| Compound | Space group | Case | Method | Remark | Result |
|---|---|---|---|---|---|
| tetragonal silver indium selenide | - | In antisite on the Se site, in the growth that favours it most | r2SCAN+rVV10 with HSE06 band edges | - | defect formation energy of the +3 charge state for E$_{F}$ at the valence band edge 1.81 eV; defect formation energy of the +2 charge state for E$_{F}$ at the valence band edge 1.80 eV; defect formation energy of the +1 charge state for E$_{F}$ at the valence band edge 1.83 eV; defect formation energy of the 0 charge state for E$_{F}$ at the valence band edge 2.66 eV; defect formation energy of the -1 charge state for E$_{F}$ at the valence band edge 3.85 eV |
| Zn$_{3}$BeO$_{4}$ | Pmn2$_{1}$, #31 | Al substituting for Be, in the growth that favours it most | r2SCAN with HSE06 band edges | - | defect formation energy of the +1 charge state for E$_{F}$ at the valence band edge -2.62 eV; defect formation energy of the 0 charge state for E$_{F}$ at the valence band edge 0.80 eV |
| Janus SnSeS | P3m1, #156 | Se antisite on the Sn site, in the growth that favours it most | r2SCAN+rVV10 with HSE06 band edges | further charges may be stable | defect formation energy of the 0 charge state for E$_{F}$ at the valence band edge 0.75 eV |
| Ba$_{3}$S$_{4}$I$_{2}$ | C2/c, #15 | H interstitial, in the growth that favours it most | r2SCAN+rVV10 with HSE06 band edges | - | defect formation energy of the +1 charge state for E$_{F}$ at the valence band edge 0.22 eV; defect formation energy of the 0 charge state for E$_{F}$ at the valence band edge 1.56 eV; defect formation energy of the -1 charge state for E$_{F}$ at the valence band edge 2.58 eV |
| B6As | R-3m | Si on As's site, in the growth that favours it most | r2SCAN with HSE06 band edges | - | defect formation energy of the 0 charge state for E$_{F}$ at the valence band edge 0.92 eV; defect formation energy of the -1 charge state for E$_{F}$ at the valence band edge 1.29 eV |
| MgPt3O6 | Cmmm | O vacancy, site 8p at 0.21 0.37 0, in equilibrium with the phases into which the crystal would decompose | r2SCAN with HSE06 band edges | - | defect formation energy of the 0 charge state for E$_{F}$ at the valence band edge 1.31 eV; defect formation energy of the -1 charge state for E$_{F}$ at the valence band edge 1.85 eV |
| 2H-tin disulfide | - | Nb substituting for Sn, in the growth that favours it most | r2SCAN+rVV10 with HSE06 band edges | - | defect formation energy of the +1 charge state for E$_{F}$ at the valence band edge -0.30 eV; defect formation energy of the 0 charge state for E$_{F}$ at the valence band edge 1.07 eV; defect formation energy of the -1 charge state for E$_{F}$ at the valence band edge 3.11 eV; defect formation energy of the -3 charge state for E$_{F}$ at the valence band edge 8.17 eV |
| BaAgScS$_{3}$ | Pnma, #62 | Ag vacancy, in the growth that favours it most | r2SCAN with HSE06 band edges | further charges may be stable | defect formation energy of the -1 charge state for E$_{F}$ at the valence band edge 0.88 eV |
| BaZr$_{2}$F$_{10}$ | C2/c, #15 | H interstitial, in the growth that favours it most | r2SCAN with HSE06 band edges | - | defect formation energy of the +1 charge state for E$_{F}$ at the valence band edge -3.81 eV; defect formation energy of the -1 charge state for E$_{F}$ at the valence band edge 8.19 eV |
| Tl$_{3}$Cu$_{3}$Ta$_{2}$S$_{8}$ | C2, #5 | Ta antisite on the Cu site, site 4c at 0.13 0.25 0.68, in the growth that favours it most | r2SCAN+rVV10 with HSE06 band edges | - | defect formation energy of the -3 charge state for E$_{F}$ at the valence band edge 11.15 eV; defect formation energy of the -4 charge state for E$_{F}$ at the valence band edge 14.23 eV |
| MgZn$_{2}$S$_{3}$ | Imm2, #44 | Al substituting for Mg, in the growth that favours it most | r2SCAN with HSE06 band edges | - | defect formation energy of the +1 charge state for E$_{F}$ at the valence band edge -2.31 eV; defect formation energy of the 0 charge state for E$_{F}$ at the valence band edge 1.33 eV; defect formation energy of the -1 charge state for E$_{F}$ at the valence band edge 5.00 eV |
| CsYCdSe$_{3}$ | Cmcm, #63 | Co substituting for Y, in the growth that favours it most | r2SCAN+rVV10 with HSE06 band edges | - | defect formation energy of the +3 charge state for E$_{F}$ at the valence band edge 2.01 eV; defect formation energy of the +2 charge state for E$_{F}$ at the valence band edge 1.32 eV; defect formation energy of the +1 charge state for E$_{F}$ at the valence band edge 1.59 eV; defect formation energy of the 0 charge state for E$_{F}$ at the valence band edge 1.63 eV; defect formation energy of the -1 charge state for E$_{F}$ at the valence band edge 2.64 eV; defect formation energy of the -2 charge state for E$_{F}$ at the valence band edge 5.14 eV |
| C$_{8}$H$_{8}$O$_{2}$ | P2$_{1}$/c, #14 | F substituting for O, site 4e at 0.11 0.05 0.87, in equilibrium with the phases into which the crystal would decompose | r2SCAN+rVV10 with HSE06 band edges | - | defect formation energy of the +1 charge state for E$_{F}$ at the valence band edge -0.28 eV; defect formation energy of the 0 charge state for E$_{F}$ at the valence band edge 1.77 eV; defect formation energy of the -1 charge state for E$_{F}$ at the valence band edge 3.40 eV |
| RbPt$_{2}$S$_{3}$ | R$\bar{3}$m, #166 | Rb vacancy, in the growth that favours it most | r2SCAN with HSE06 band edges | further charges may be stable | defect formation energy of the 0 charge state for E$_{F}$ at the valence band edge 1.18 eV; defect formation energy of the -1 charge state for E$_{F}$ at the valence band edge 1.39 eV |
| yttrium thiophosphate (YPS$_{4}$) | I4$_{1}$/acd, #142 | Cr substituting for Y, site 8a at 0 0.25 0.38, in the growth that favours it most | r2SCAN with HSE06 band edges | further charges may be stable | defect formation energy of the +4 charge state for E$_{F}$ at the valence band edge 1.73 eV; defect formation energy of the +3 charge state for E$_{F}$ at the valence band edge 1.85 eV; defect formation energy of the +2 charge state for E$_{F}$ at the valence band edge 1.17 eV; defect formation energy of the +1 charge state for E$_{F}$ at the valence band edge 1.31 eV; defect formation energy of the 0 charge state for E$_{F}$ at the valence band edge 1.54 eV; defect formation energy of the -1 charge state for E$_{F}$ at the valence band edge 3.26 eV |
| Gd2S3-type yttrium oxide | - | H interstitial, in the growth that favours it most | r2SCAN with HSE06 band edges | - | defect formation energy of the +1 charge state for E$_{F}$ at the valence band edge -1.73 eV; defect formation energy of the -1 charge state for E$_{F}$ at the valence band edge 4.83 eV |